Calculated properties

ordered MgRh2Sn0.5Ge0.5 (P4/mmm, no. 123), neutral C_i defect, 32-site supercell, all Δμ = 0 relative to the elemental phases / r²SCAN+SOC / defect formation energy: 3.3 eV
MnNi14As (P4/mmm), neutral Ni vacancy (site 3 of 5), 32-atom cell, from the pure elements / GGA-PBEsol / defect formation energy: 1.8 eV
C5 Nb1 Ta2 V2 (R3m, no. 160), neutral Nb_Ta defect (site 2 of 2), 40-site supercell, all Δμ = 0 relative to the elemental phases / AM05 (remark: doubtful: it includes the strain energy of another functional's geometry) / defect formation energy: 0.2 eV
Ta2WMo2S10, neutral W-on-Ta antisite (site 1 of 2) in a sheet, 30-atom cell, from the pure elements / HSE (remark: doubtful: it includes the strain energy of another functional's geometry) / defect formation energy: 0.9 eV
Si2GeSn (Imm2), neutral Ge vacancy, 32-atom cell, from the pure elements / r²SCAN (remark: doubtful: it includes the strain energy of another functional's geometry) / defect formation energy: 3.3 eV
ordered Cd0.25Zn0.75S0.5Te0.5 (Pm, no. 6), neutral V_S defect (next to 2 Cd and 2 Zn), 32-site supercell, all Δμ = 0 relative to the elemental phases / BLYP (remark: doubtful: it includes the strain energy of another functional's geometry) / defect formation energy: 2.0 eV
Ge1 Si1 W1 (I4mm, no. 107), neutral V_W defect (next to 5 Ge and 5 Si), 36-site supercell, all Δμ = 0 relative to the elemental phases / GGA-PBEsol (remark: doubtful: it relaxed to a cell whose proportions differ from the given one's by over 8%) / defect formation energy: 2.6 eV
HfZr3P4 (P3m1), neutral P interstitial, 32-atom cell, from the pure elements / r²SCAN+D3(BJ) / defect formation energy: 3.2 eV
Cd1 Ge2 O7 Sn1 (Imma, no. 74), neutral V_O defect (site 1 of 4), 44-site supercell, all Δμ = 0 relative to the elemental phases / AM05 (remark: doubtful: it includes the strain energy of another functional's geometry) / defect formation energy: 3.2 eV
Sn4GeSi9 (Cm), neutral Si vacancy (site 8 of 9), 42-atom cell, from the pure elements / r²SCAN (remark: doubtful: a label or description may not fit the structure that was computed) / defect formation energy: 1.5 eV
ordered Ba0.5Sr0.5Zn (R3m, no. 160), neutral V_Zn defect (site 1 of 2), 28-site supercell, all Δμ = 0 relative to the elemental phases / r²SCAN+SOC (remark: doubtful: it includes the strain energy of another functional's geometry) / defect formation energy: 0.9 eV
Al2 Co1 Cu3 Ti2 (Pm, no. 6), neutral Ti_Al defect (5-fold site), 32-site supercell, all Δμ = 0 relative to the elemental phases / r²SCAN+rVV10 / defect formation energy: 0.2 eV
Ti3Ta3C4Si2 (P-3m1), neutral Ti-on-Ta antisite (3-fold site), 48-atom cell, from the pure elements / HSE (remark: doubtful: it includes the strain energy of another functional's geometry) / defect formation energy: -0.7 eV
Al1 C1 Zr3 (Cmcm, no. 63), neutral Al_Zr defect (14-fold site), 30-site supercell, all Δμ = 0 relative to the elemental phases / HSE (remark: doubtful: it includes the strain energy of another functional's geometry) / defect formation energy: 1.7 eV
As1 In6 P2 Sb3 (Pm, no. 6), neutral Sb_In defect (site 6 of 6), 24-site supercell, all Δμ = 0 relative to the elemental phases / GGA-PBEsol / defect formation energy: 1.3 eV
Hf3 N8 Ti1 Zr3 (R-3m, no. 166), neutral V_N defect (6-fold site), 60-site supercell, all Δμ = 0 relative to the elemental phases / MS0 (remark: doubtful: it includes the strain energy of another functional's geometry) / defect formation energy: 4.0 eV
P3 Te4 Y8 Zn1 (R-3m, no. 166), neutral P_i defect, 32-site supercell, all Δμ = 0 relative to the elemental phases / r²SCAN+SOC (remark: doubtful: it includes the strain energy of another functional's geometry) / defect formation energy: -1.0 eV
Cu1 Pt8 Y3 (Cm, no. 8), neutral Cu_Pt defect (site 1 of 4), 36-site supercell, all Δμ = 0 relative to the elemental phases / HSE (remark: doubtful: it includes the strain energy of another functional's geometry) / defect formation energy: 0.6 eV
Al2 Ga1 In4 N7 (Cm, no. 8), neutral Ga_In defect (site 3 of 4), 28-site supercell, all Δμ = 0 relative to the elemental phases / SevenNet-l3i5 (machine-learned potential) / defect formation energy: -1.1 eV
HgZnSe2 (Pmn21), neutral Zn vacancy, 32-atom cell, from the pure elements / GGA-PBEsol / defect formation energy: 2.8 eV
ordered MoS0.25Se0.25Te1.5 (Cm, no. 8), neutral Te_Mo defect (site 3 of 4), 24-site supercell, all Δμ = 0 relative to the elemental phases / HSE (remark: doubtful: it includes the strain energy of another functional's geometry) / defect formation energy: 4.1 eV
HfZr3Bi4 (Pmmn), neutral Hf-on-Zr antisite (next to 6 Bi, 2 Hf and 2 Zr), 32-atom cell, from the pure elements / BEEF-vdW (remark: doubtful: it includes the strain energy of another functional's geometry) / defect formation energy: 0.4 eV
Au8 Ca3 Sn3 (P-1, no. 2), neutral V_Au defect (10-fold site), 28-site supercell, all Δμ = 0 relative to the elemental phases / r²SCAN+SOC (remark: doubtful: it includes the strain energy of another functional's geometry) / defect formation energy: 0.7 eV
Ge1 Na2 O4 Zn1 (Pc, no. 7), neutral O_i defect, 32-site supercell, all Δμ = 0 relative to the elemental phases / rMS-RPBEl (remark: doubtful: it includes the strain energy of another functional's geometry) / defect formation energy: 1.8 eV